DFT results

crystal, space group, system, method, remark, result
monoclinic B3AlNAsP2, "Pm, No. 6", -, DFT (LDA), -, calculated band gap 0.17 eV
tetragonal UIr2Si2, "I4/mmm, No. 139", "hafnium atom occupying a uranium lattice site (Hf_U), substituted fraction x = 1/6", DFT-PBEsol, -, substitution energy -0.55 eV
Au3Cu2, C2/m, "(001) surface, 8.9 Å film", r²SCAN+SOC, -, calculated band gap 0.00 eV
tetragonal Sc2TaNbGe2 (001), "P-4m2, No. 115", thickness t = 22.1 Å, DFT (LDA), doubtful: it includes the strain energy of another functional's geometry, surface energy 1.20 J/m²
hexagonal Mn3Co2Ge3, "P63/mcm, No. 193", -, DFT-PBEsol, -, formation energy -0.15 eV per atom
orthorhombic PbN3Br (010), "Pnma, No. 62", thickness t = 6.3 Å, WC, -, ionization energy 5.95 eV
tetragonal ZrPt6Al, "P4/mmm, No. 123", "neutral platinum-on-zirconium antisite (Pt_Zr), 32-atom supercell, elemental reference states", PET-MAD-S 1.6 (machine-learned potential), -, formation energy 4.56 eV
Pb3CdSn3Te7, P1, "neutral Pb-on-Te antisite (site 4 of 7), 28-atom cell, from the pure elements", DFT-HSE06, doubtful: it includes the strain energy of another functional's geometry, formation energy 2.12 eV
trigonal CaPtGe, "P31m, No. 157", "arsenic atom occupying a germanium lattice site (As_Ge), substituted fraction x = 1/9", DFT-r2SCAN, -, lattice constant a 7.104 Å; lattice constant c 4.018 Å; mean distance from the doped site to its 4 nearest neighbours 2.746 Å; change in volume per atom 0.098 %
CuCd2AlSe4, I-4, -, DFT-r2SCAN, -, elastic constant C33 74.95 GPa; elastic constant C44 30.41 GPa; Poisson's ratio (Hill average) 0.341; longitudinal speed of sound in a polycrystal 4.128 km/s; transverse speed of sound in a polycrystal 2.030 km/s; elastic Debye temperature 232.1 K
monoclinic Y3Ge2Si2 (001), "C2/m, No. 12", thickness t = 13.4 Å, DFT-r2SCAN, -, density of states within about 0.2 eV of the Fermi level 0.404 states/eV per atom
Ge5Se6, C2/m, -, DFT-PBEsol, -, mean distance from Se to its 5 nearest neighbours 2.713 Å
monoclinic Cd3HgZn2Te6, "Pm, No. 6", "phosphorus atom occupying a tellurium lattice site (P_Te) (next to 1 Cd and 3 Zn), substituted fraction x = 1/12", DFT-HSE06, -, calculated widest gap near the Fermi level 1.263 eV; calculated gap between filled and empty levels 0.000 eV
Zn2Sn2SiGeO10, C2, -, DFT-r2SCAN, doubtful, hole mass (harmonic mean over directions) 1.458 m_e
hexagonal Nb4InSiC2, "P-6m2, No. 187", "neutral silicon-on-indium antisite (Si_In), 32-site supercell", DFT-r2SCAN, -, density of states within about 0.4 eV of the Fermi level 0.431 states/eV per atom
Nb2WSi4Ge2, C2, -, AM05, -, calculated band gap 0.00 eV
orthorhombic CaMg5Cu2 (100), "Immm, No. 71", thickness t = 10.2 Å, DFT-HSE06, -, work function 3.48 eV
monoclinic CuIrS2 (100), "C2/m, No. 12", thickness t = 17.5 Å, DFT (LDA), -, ionization energy 4.22 eV
SrCaAuAg, -, "thin (110)-oriented layer, approx. thickness 8 Å, Cu instead of the outermost Ag", DFT-r2SCAN, -, density of states within about 0.2 eV of the Fermi level 0.684 states/eV per atom
tetragonal PtPd6Au, "P4/mmm, No. 123", "neutral palladium vacancy defect (Vac_Pd) (next to 2 Au, 8 Pd and 2 Pt), 32-atom supercell, elemental reference states", DFT-HSE06, doubtful: it includes the strain energy of another functional's geometry, formation energy 0.99 eV
cubic WMn2Al (110), "Fm-3m, No. 225", thickness t = 6.2 Å, DFT-PBEsol, -, surface energy 2.93 J/m²
In2TeS, R3m, "sheet, 3 layers", DFT (LDA), doubtful: the gap is so narrow that the bands may be crossed or inverted, calculated smallest direct gap 0.094 eV
monoclinic CoNi2Au3Sn6 (100), "C2/m, No. 12", thickness t = 6.3 Å, DFT-HSE06, -, work function 4.60 eV
Rb3CrF6, Fm-3m, -, LDA+U, -, largest spin moment on one atom 2.856 μB
monoclinic Pb2HgO2Cl2, "C2/m, No. 12", -, r²SCAN+rVV10, -, lattice constant a 11.79 Å; lattice constant b 3.911 Å; lattice constant c 7.828 Å; density 7.882 g/cm³; mean distance to the nearest neighbour 2.421 Å; β of the conventional cell 123.1 °
tetragonal Ag2CdSiTe4 (100), "I-42m, No. 121", thickness t = 9.4 Å, DFT-HSE06, -, electron affinity 4.56 eV
tetragonal Pd5CuAs, "P4/mmm, No. 123", "neutral copper-on-palladium antisite (Cu_Pd) (12-fold site), 28-site supercell", DFT-r2SCAN, -, density of states within about 0.4 eV of the Fermi level 0.497 states/eV per atom
tetragonal La2Pd5P2, "P4/mmm, No. 123", -, rev-vdW-DF2, -, density of states within about 0.4 eV of the Fermi level 0.317 states/eV per atom
orthorhombic Ti5NbIr6, "Immm, No. 71", "neutral titanium vacancy defect (Vac_Ti) (next to 8 Ir, 2 Nb and 2 Ti), 24-atom supercell, elemental reference states", DFT-HSE06, doubtful: it includes the strain energy of another functional's geometry, formation energy 3.52 eV
Sr2PdAu5Ga2, P4mm, -, DFT-r2SCAN, -, density of states within about 0.4 eV of the Fermi level 0.346 states/eV per atom
Cd7ZnTe8, P3m1, "As substituting for Te (site 3 of 8), 1 in 24", DFT-HSE06, -, calculated gap between filled and empty levels 0.000 eV
triclinic C7NH3Se, "P1, No. 1", -, rVV10, -, volume 11.7 Å³ per atom